DFT results

Within ωB97X-D3(BJ), the reactant complex of the gas-phase ligand exchange InF3 + SiCl4 → InClF2 + SiCl3F (singlet) is found to have an entropy relative to the separated reactants at 298 K and 1 bar of -132.5 J/(mol K) and a sum of Hirshfeld charges on the atoms of the first reactant of -0.28 e.

the reactant complex (RC) of the protolysis WO(CH3O)F3(g) + CH3OH(g) → WO(CH3O)2F2(g) + HF(g) (spin singlet) was studied in ωB97X-D3(BJ), where its entropy relative to the separated reactants at 298 K and 1 bar equals -171.6 J/(mol K) and its sum of Hirshfeld charges on the atoms of the first reactant equals -0.20 e.

Within ωB97X-D3(BJ), the product complex of the gas-phase protolysis Rh(C2H4)2Cp + PH3 → Rh(C2H4)2(PH2) + CpH (spin singlet) is found to have an entropy relative to the separated reactants at 298 K and 1 bar of -156.0 J/(mol K) and a sum of Hirshfeld charges on the atoms of the first reactant of 0.07 e.

the product complex of the vapor-phase ligand redistribution YCl3 + AlI3 → YCl2I + AlClI2 (spin singlet) was studied in ωB97X-D3(BJ), where its entropy relative to the separated reactants at 298 K and 1 bar equals -169.4 J/(mol K), its Y–I distance for the extra bond between the two reactants equals 2.99 angstrom, its MBO(Y–I) for the additional bond between reactants 1 and 2 equals 0.58, its Cl–Al distance for the extra bond between the two reactants equals 2.20 angstrom, its MBO(Cl–Al) for the additional bond between reactants 1 and 2 equals 0.84 and its sum of Hirshfeld charges on the atoms of the first reactant equals 0.02 e.